{"compound": "SiSeS", "space_group": "#50", "system": "Br substituting for Se, 1 out of 16", "method": "PBE+D3", "net spin moment of the cell [μB]": 1, "largest spin moment on one atom [μB]": 0.229}
{"compound": "BeZnO2", "space_group": "P3m1", "system": "Cu substituting for Be, 1 in 9", "method": "PBE+D3(BJ)", "net spin moment of the cell [μB]": 1, "largest spin moment on one atom [μB]": 0.532}
{"compound": "MoPO5", "space_group": "#85", "system": "Ge substituting for P, 1 out of 4", "method": "r2SCAN", "net spin moment of the cell [μB]": 3, "largest spin moment on one atom [μB]": 0.656}
{"compound": "face-centered cubic Pt", "system": "Ni substitutional, dopant: Ni, 12.5%", "method": "LDA", "remark": "doubtful", "net spin moment of the cell [μB]": 0.000}